cubic CaSiO3 perovskite [Pm-3m], V substituting for Si, 1 in 8 / HSE06 / calculated HOMO-LUMO energy gap ΔE$_{HL}$ 2.822 eV / M$_{tot}$ per cell 1 μB / highest spin moment of any atom 0.936 μB
potassium manganese iodide (K$_{2}$MnI$_{5}$) [I4mm, no. 107] / PBEsol / magnetic moment 0.50 μB/atom
indium gallium phosphide (InGa$_{7}$P$_{8}$) [Amm2, no. 38], neutral indium on the gallium site (site 4 of 4), 32-atom cell / HSE06 / calculated widest band gap in the vicinity of the Fermi level 2.115 eV / calculated HOMO-LUMO energy gap ΔE$_{HL}$ 2.115 eV
Cd3ZnS4 [P3m1], As substituting for S (site 5 of 8), 1 in 24 / LDA / M$_{tot}$ per cell 0.982 μB / highest spin moment of any atom 0.474 μB
Al$_{5}$NP$_{3}$As [Imm2, no. 44] / PBEsol / formation energy from the elements -0.57 eV/atom
CdZn6O7 [Imm2], neutral O vacancy (site 2 of 4), 28-atom cell, from the pure elements / r²SCAN+D3(BJ) / E$_{f}$ 4.24 eV
cesium sulfide (CsS$_{3}$) [P$\bar{1}$, no. 2], (010)-oriented surface, 9.1 Å film / rMS-RPBEl (remark: doubtful: it includes the strain energy of another functional's geometry) / specific surface energy 0.00 J/m²
Co-Ga compound Co$_{3}$Ga$_{2}$ [P4/mmm, no. 123], (110)-oriented surface, 4.0 Å film / PBEsol / specific surface energy 1.92 J/m²
Mg-Sc-Ag compound MgSc$_{4}$Ag [P4/mmm, no. 123], (101)-oriented surface, 12.6 Å film / r2SCAN / average nearest-neighbor distance 3.050 Å / distance between the top and bottom atomic planes of the slab 11.37 Å / minimum interatomic distance 2.905 Å
hafnium vanadium oxide (HfVO$_{4}$) [P2$_{1}$/c, no. 14], (001)-oriented surface, 14.6 Å film / PBEsol+DMFT / calculated energy band gap 0.88 eV
Al$_{4}$PSb$_{3}$ [Cm, no. 8] / HSE06 / calculated energy band gap 0.92 eV
yttrium zirconium nitride (YZr$_{3}$N$_{4}$) [Cmmm, no. 65], neutral nitrogen vacancy (next to 2 Y and 4 Zr), 32-atom cell, from the pure elements / r2SCAN / E$_{f}$ 4.08 eV